DFT results

Ca₈Bi₄SO in Cmmm, no. 65 was studied in MACE-MPA-0 (machine-learned potential), where its polycrystalline transverse sound velocity equals 2.384 km s⁻¹ and its Debye temperature (elastic) equals 253.5 K.
Within r2SCAN meta-GGA, TaNb₃Cr₈ intermetallic in P3m1, no. 156 is found to have a formation energy of 0.14 eV per atom.
Ta2V3CN4 in I4/mmm was studied in DFT (PBEsol), where its formation energy equals -1.00 eV per atom.
Within r2SCAN meta-GGA, Sn_In in indium fluoride (InF₃) in R3̄c, no. 167 (with 25% tin) is found to have an average bond length at the dopant site (6 nearest neighbors) of 2.089 Å.
Within DFT (PBE), Zn_Au in gold chromium oxide AuCrO₂ in R3̄m, no. 166 (with 14.3% zinc) is found to have a lattice parameter a of 3.013 Å, a cell parameter along the c axis of 18.61 Å, an average bond length at the dopant site (2 nearest neighbors) of 2.130 Å and a ΔV_atom/V_atom of -0.999 %.
Within DFT (PBEsol), Al₃GaP₃As in Amm2, no. 38 is found to have an atomic volume of 21.0 Å3/atom.
A (0 0 1) slab of low cristobalite (silica) (5.3 Å thick layer) was studied in PBE0@PBE, where its ionization energy equals 9.72 eV. As measured, SiO2 (amorphous) has an ionisation energy of 9.4 eV.
Within DFT (PBE), a (1 1 0)-oriented chalcopyrite silver gallium sulfide surface in I4̄2d, no. 122 (7.9 Å thick layer) is found to have an ionization energy of 5.91 eV.
Within DFT (PBEsol), a (0001)-oriented 4H-germanium surface in P6₃/mmc, no. 194 (slab thickness 6.6 Å, H-passivated) is found to have an electron affinity (EA) of 3.87 eV.
Within SCAN, In₂PAs in Pmn2₁, no. 31 (remark: doubtful: it includes the strain energy of another functional's geometry) is found to have a formation energy of -0.34 eV per atom.
the yttrium tantalum niobium oxide Y₆TaNbO₁₄ in C2/m, no. 12 was studied in DFT (PBE), where its direction-averaged hole mass mh (harmonic mean) equals 1.759 m₀.
The (001) surface of AuIn2Sn2 in C2/m (6.4 Å film) was studied in DFT (PBE), where its work function Φ equals 4.10 eV.